Formula & Space group & Case & Theory & Result \\
\hline
BaTl$_2$Te$_2$ & R-3m, no. 166 & - & optB86b-vdW & formation energy -0.89 eV per atom \\
PdLiH$_2$ & I4$_1$/amd, no. 141 & - & r²SCAN & shear modulus 46 GPa; Young's modulus 118 GPa \\
NiIr3 & I4/mmm & (213) surface & r²SCAN & work function 5.09 eV \\
Mo$_2$WC$_2$O$_2$ & R-3m, no. 166 & - & r²SCAN & bulk modulus 98 GPa \\